Calculations on the gas-phase reaction HfF → Hf + F with a collision-limit estimate on CCSD(T)//PBE0-D3(BJ) (remark: not checked against measurements; spin-orbit coupling is treated only roughly) yield a log10 of an upper bound on the high-pressure rate constant in s⁻¹ (200 °C) of -57.4, a log10 of an upper bound on the high-pressure rate constant in s⁻¹ (300 °C) of -44.7 and a log10 of an upper bound on the high-pressure rate constant in s⁻¹ (400 °C) of -35.8.
With a collision-limit estimate on r2SCAN-D4//PBE0-D3(BJ), we obtain for the gas-phase reaction [Ga(NEtMe)]2 → 2 Ga(NEtMe) (remark: not checked against measurements) a log10 of an upper bound on the high-pressure rate constant in s⁻¹ (200 °C) of 9.8, a log10 of an upper bound on the high-pressure rate constant in s⁻¹ (300 °C) of 11.5 and a log10 of an upper bound on the high-pressure rate constant in s⁻¹ (400 °C) of 12.7.
With a collision-limit estimate on PBE0-D3(BJ), we obtain for the gas-phase reaction Ga(vinyl)Cl2 → GaCl2 + vinyl (remark: not checked against measurements) a log10 of an upper bound on the high-pressure rate constant in s⁻¹ (200 °C) of -17.9, a log10 of an upper bound on the high-pressure rate constant in s⁻¹ (300 °C) of -11.5 and a log10 of an upper bound on the high-pressure rate constant in s⁻¹ (400 °C) of -6.9.
With a collision-limit estimate on r2SCAN-D4//PBE0-D3(BJ), we obtain for the gas-phase reaction GeF4(OH2) → GeF4 + H2O (remark: not checked against measurements) a log10 of an upper bound on the high-pressure rate constant in s⁻¹ (200 °C) of 12.3 and a log10 of an upper bound on the high-pressure rate constant in s⁻¹ (300 °C) of 12.9.
With a collision-limit estimate on PBE0-D3(BJ), we obtain for the gas-phase reaction Ru(EtCp)Me(CO)2 → RuMe(CO)2 + EtCp (remark: not checked against measurements) a log10 of an upper bound on the high-pressure rate constant in s⁻¹ (200 °C) of -22.5, a log10 of an upper bound on the high-pressure rate constant in s⁻¹ (300 °C) of -14.8 and a log10 of an upper bound on the high-pressure rate constant in s⁻¹ (400 °C) of -9.4.
Calculations on the gas-phase reaction Y(iPrCp)3 → Y(iPrCp)2 + iPrCp with a collision-limit estimate on ωB97M(2)//PBE0-D3(BJ) (remark: not checked against measurements) yield a log10 of an upper bound on the high-pressure rate constant in s⁻¹ (200 °C) of -23.2, a log10 of an upper bound on the high-pressure rate constant in s⁻¹ (300 °C) of -15.3 and a log10 of an upper bound on the high-pressure rate constant in s⁻¹ (400 °C) of -9.9.
With a collision-limit estimate on r2SCAN-D4//PBE0-D3(BJ), we obtain for the gas-phase reaction SnCl(OiPr)3 → SnCl(OiPr)2 + OiPr (remark: not checked against measurements) a log10 of an upper bound on the high-pressure rate constant in s⁻¹ (200 °C) of -11.0, a log10 of an upper bound on the high-pressure rate constant in s⁻¹ (300 °C) of -5.4 and a log10 of an upper bound on the high-pressure rate constant in s⁻¹ (400 °C) of -1.4.
Calculations on the gas-phase reaction SiHCl3 → SiCl3 + H with a collision-limit estimate on PBE0-D3(BJ) (remark: not checked against measurements) yield a log10 of an upper bound on the high-pressure rate constant in s⁻¹ (200 °C) of -23.3, a log10 of an upper bound on the high-pressure rate constant in s⁻¹ (300 °C) of -16.2 and a log10 of an upper bound on the high-pressure rate constant in s⁻¹ (400 °C) of -11.3.